Calculated properties

Formula  Symmetry  Case  Method  Remark  Result
surface reaction SiBr$_{4}$(a) → SiBr$_{3}$(a) + Br(a) on the Si termination of TiSi(210) (unit cell axes b < c < a)  -  -  rev-vdW-DF2  the saddle is mainly another motion than the bond's breaking  length of the breaking Si-Br bond in the transition state 2.31 Å; magnitude of the imaginary frequency at the transition state in the rigid-slab approximation 27 cm-1; q$_{ads}$(TS), net Bader charge -0.18 e; zero-point energy correction to the forward activation energy -0.01 eV
amorphous In-Ga oxide (In:Ga = 1:1)  -  O atom (neighbours Ga at 1.86 Å (which has 4 O), Ga at 1.91 Å (5 O), In at 2.14 Å (5 O); 2.58 Å from the defect) at interstitial H (charge -1; as H on metal; nearest metals In at 1.8 Å, Ga at 2.1 Å, In at 2.3 Å, Ga at 3.3 Å and In at 3.4 Å)  r2SCAN ΔSCF  not checked against measurements; a learned potential made the glass; usually not the lowest form at this charge; without the cell's charged background, about 0.2 eV higher per unit of positive charge  O 1s core-level shift (CLS) from the mean O binding energy in the pristine film -0.67 eV
B19 AuCd  No. 51  -  RPBE + Boltzmann transport  the same calculation in r2SCAN missed its lab check  phonon-limited electrical resistivity along a at 373 K 11.8 micro-ohm cm; ρ$_{ph}$ along the b axis at 373 K 14.3 micro-ohm cm; electrical resistivity due to phonon scattering at 373 K, current along c 14.0 micro-ohm cm; direction-averaged phonon-limited resistivity at 373 K 13.3 micro-ohm cm
MoN  No. 62  -  r2SCAN  -  ⟨q$_{Bader}$⟩ (Mo) 1.46 e; ⟨q$_{Bader}$⟩ (N) -1.46 e
the aqueous equilibrium [PbF2(H2O)] ⇌ [PbF2(OH)]⁻ + H⁺  -  -  r2SCAN-D4/SMD//B3LYP-D4 with 12 explicit outer waters  the same calculation in ωB97M-V/SMD missed its lab check; the method's mean absolute error on like measurements is 2.6 log units  dissociation constant (pKa, 25 °C) 6.2
amorphous oxide with a metal composition of In:Ga:Zn = 1:1:4  -  H atom (neighbours Ga at 1.65 Å (which has 3 O), Zn at 1.74 Å (3 O); nearest O at 2.67 and 2.72 Å) at an O vacancy holding one H (charge -1; as H on metal; the missing O was bonded to 1 Ga and 2 Zn; nearest metals Ga at 1.9 Å, Zn at 2.0 Å, Zn at 2.5 Å, Zn at 3.5 Å and Zn at 3.6 Å)  HSE06 on r2SCAN geometries  such values missed their lab check, which had only other elements; a learned potential made the glass; metals trap two of the electrons, and in HSE06 such forms are almost never as stable as charge +1; includes a lasting rearrangement of the glass  ²H quadrupole coupling constant C_Q 0.062 MHz; asymmetry η$_{Q}$ of the quadrupole coupling tensor 0.53
the gas-phase oxidative addition Mo(C6H6)(CO)2 + SiH4 → MoH(C6H6)(SiH3)(CO)2  -  -  ωB97X-D3(BJ)  the bond is only partly broken in the product  internuclear distance R(Si-H) of the ruptured bond in the reaction product 1.85 Å; Si–H Mayer bond order in the product (broken bond) 0.33; newly formed Mo–Si bond distance in the product 2.50 Å; Mayer bond index for the Mo-Si bond formed in the product 0.72; newly formed Mo–H bond distance in the product 1.72 Å; Mayer bond index for the Mo-H bond formed in the product 0.57
the gas-phase reaction MoO2HBr → MoO2 + HBr  -  -  r2SCAN-D4//PBE0-D3(BJ)  not checked against measurements; the saddle lies below the separated products; the products need a change of spin  enthalpy of activation at 298 K (one step) 266.1 kJ mol⁻¹
4H-SiC  P63mc  interstitial P, 4H polytype, charge +1, no free-carrier scattering, 1e20 defects/cm³  HSE06 (partly with r2SCAN force constants) + T-matrix and Boltzmann transport  the same calculation in r2SCAN missed its lab check on dopants that give free carriers; the defect's scattering is probably a little low; from a small supercell, whose images affect the defect strongly  defect contribution to the mean phonon scattering rate at 2 THz 1.1 ns⁻¹; defect contribution to the mean phonon scattering rate at 3 THz 8.6 ns⁻¹; defect contribution to the mean phonon scattering rate at 4 THz 55 ns⁻¹; defect contribution to the mean phonon scattering rate at 6 THz 240 ns⁻¹; defect contribution to the mean phonon scattering rate at 8 THz 190 ns⁻¹; defect contribution to the mean phonon scattering rate at 12 THz 140 ns⁻¹
a-InGaZnO$_{4}$ (low density, 4.75 g/cc)  -  O atom (bonded to 1 In, 1 Ga and 2 Zn; 3.64 Å from the defect) at an O vacancy holding two H (charge 0; as two H on metals; the missing O was bonded to 2 In, 1 Ga and 1 Zn; nearest metals Zn at 2.0 Å, Ga at 2.4 Å, In at 2.5 Å, In at 2.5 Å and Ga at 3.3 Å)  r2SCAN  such values missed their lab check; a learned potential made the glass  oxygen-17 quadrupolar coupling C_Q -2.94 MHz; asymmetry η$_{Q}$ of the quadrupole coupling tensor 0.30
OSG (SiCOH) with a Si-CH$_{2}$-Si to Si-O-Si ratio of 1:3 (Si$_{32}$C$_{16}$O$_{48}$H$_{32}$ cell)  -  reaction Si-C + H2 → Si-H + H-C of one molecule with one Si-C bond, single site chosen for a low-energy transition state: bond length 1.86 Å, Si under attack with 1 O and 3 C neighbors, departing C with 2 H and 2 Si neighbors and angles to the bond of 99°, 107° and 132°  PBE0-D3(BJ) on r2SCAN+rVV10 geometries  barely checked against measurements; the glass is a bond-switching model; other bonds change too; probably about 0.2 eV too low, to judge by coupled cluster on molecules  energy of the activated complex relative to the free gas and the bare glass 2.67 eV; E$_{a}$ (from the molecule's lowest state next to the bond) 2.68 eV
gas-phase dissociation NHiPr⁺ (rearranged) → (CH3)2CNH + H⁺  -  parent molecule: isopropylaminyl radical  ωB97M-V//ωB97X-D3(BJ)  not checked against measurements  dissociation energy (T = 0 K) 9.65 eV
(10$\bar{1}$0)-oriented 180° domain wall in Al$_{0.667}$Lu$_{0.333}$N with the wurtzite structure  -  IDB*-type inversion domain wall (zigzag), one random occupation of a 216-site cell  LDA on r2SCAN+rVV10 geometries  not checked against measurements  domain wall energy density 161 mJ/m²; mean areal energy barrier for flat-wall motion over one step 352 mJ/m²
zinc-blende BP  F-43m  Be on B's site, charge -1, no free-carrier scattering, 1e20 defects/cm³  r2SCAN + T-matrix and Boltzmann transport  this method missed its lab check on dopants that give free carriers  κ$_{ph}$ at 300 K for a 20 nm phonon-boundary scattering length 30.8 W/m·K; κ$_{ph}$ at 300 K for a 100 nm phonon-boundary scattering length 83.0 W/m·K; κ$_{ph}$ at 300 K for a 1000 nm phonon-boundary scattering length 193 W/m·K
non-crystalline TiO$_{2}$ with 4.1 surface OH groups per square nanometer  -  reaction MoCl5 → MoCl4* + Cl* (with one of the surface's O pulled off it and onto the Mo), 1.46 nm² of surface per supercell  HSE06-D3(BJ)//r2SCAN+rVV10  r2SCAN+rVV10 missed its lab check on barriers; a higher saddle may lie on the way; includes a surface proton's move; one patch of a glass that a learned potential made; other bonds change too  activation barrier relative to the adsorbed state 0.05 eV
bare wurtzite ZnO(10-10)  -  ligand transfer O* + NbF5 → O-NbF4* + F*, which hands F to a top Zn atom (originally bonded to 3 O), 1.34 nm² cell  transition-state theory on r2SCAN+rVV10  not checked against measurements; a higher saddle may lie on the way  log10 of the rate constant (s⁻¹) from the adsorbed state at 150 °C 6.3; log10 of the rate constant (s⁻¹) from the adsorbed state at 250 °C 7.6; log10 of the rate constant (s⁻¹) from the adsorbed state at 350 °C 8.5
perovskite polymorph of LaInO$_{3}$  -  Pnma (No. 62), relaxed to zero stress  r2SCAN+rVV10  not checked against measurements  average bond length at the La sites 2.495 Å; length of the shortest bond to any lanthanum atom 2.374 Å; La effective coordination number 6.2; max. La displacement from ideal site 0.33 Å; average bond length at the In sites 2.165 Å; length of the shortest bond to any indium atom 2.157 Å
CH$_{3}$N(CH)CH$_{2}$CH$_{2}$N(CH$_{2}$)CH$_{3}$ on Al/Co-terminated CoAl(110)  -  -  optB88-vdW//rev-vdW-DF2  the same calculation in rev-vdW-DF2 missed its lab check; some starts fell apart, so it may be short-lived  formation energy relative to CH$_{4}$(g), NH$_{3}$(g) and H$_{2}$(g) 5.57 eV
Si$_{46}$N$_{32}$C$_{26}$H$_{28}$ model of a-SiCN:H at 21 at% H  -  reaction Si-C + HF → Si-F + H-C of one molecule with one Si-C bond, for cleavage of one typical Si–C bond of length 1.91 Å, Si center bound to 2 N and 2 C, departing C bound to 4 Si, angles at C of 98°, 118° and 137° to the bond  rev-vdW-DF2 on r2SCAN+rVV10 geometries  the same calculation in r2SCAN+rVV10 missed its lab check on reaction energies; the glass is a bond-switching model; other bonds change too; this glass's gap and easiest reactions may be those of defects  reaction energy ΔE referenced to the isolated molecule and the bare glass, negative if favorable -0.24 eV
C54-TiSi$_{2}$  -  As substitutional on Si neighboring a missing Si atom, in the lowest-energy configuration along its migration path  r2SCAN  a rival form or path lies close; not checked against measurements  V$_{rel}$ 1.5 Å^3
first intermediate in the aqueous cleavage of the Si-Ge bond of SiH2(OH)-GeH3 (a cluster model of SiGe) by water  -  3 further explicit waters, in pure water, associative path; at this point: adduct  ωB97M-V/SMD//B3LYP-D4  -  WBI of the Si–Ge bond to the leaving group 0.71; intrinsic atomic orbital partial charge on the central silicon atom 1.08 e; leaving Ge atom charge (IAO) -0.04 e
single Al atom on freestanding pristine monolayer 1T-TiS$_{2}$  -  transition state for permeation through the layer  r2SCAN+rVV10  -  out-of-plane distance from the centre plane of the sheet 0.16 Å; Al Bader charge 2.27 e; Hirshfeld atomic spin moment, Al 0.04 μB; M$_{tot}$ 2.95 μB; nearest-neighbour Al–S distance 2.13 Å; nearest-neighbour Al–Ti distance 2.42 Å
amorphous SiO2 with 4.1 OH per nm²  -  reaction O-H* + SiH3Me → O-SiH2Me* + H2 (first ligand exchange), 1.45 nm² cell  HSE06-D3(BJ)//r2SCAN+rVV10  r2SCAN+rVV10 missed its lab check on barriers; one patch of a glass that a learned potential made  activation energy E$_{a}$ measured from the adsorbed state 1.65 eV; energy of the activated complex with the isolated reactants taken as zero 1.06 eV; E$_{a}$,rev (from adsorbed products) 2.17 eV; effective barrier with desorption included (largest climb from any state to a later one along the reaction path) 1.65 eV
gaseous dimethylcadmium (CdMe2)  -  Cd atom (bonded to 2 C), isolated molecule  r2SCAN ΔSCF on r2SCAN+rVV10 geometries  its lab check passed, but lacked some of these elements; its calibration, in a metal, may not carry over  Cd 3d5/2 CEBE (vs. vacuum, calibrated to one measured line) 411.73 eV